Calculated properties

DFT-r2SCAN gives the francium thulium oxide FrTmO2 in P6_3/mmc a minimum Tm–O interatomic distance of 2.30 Å and a minimum Fr–O interatomic distance of 3.13 Å.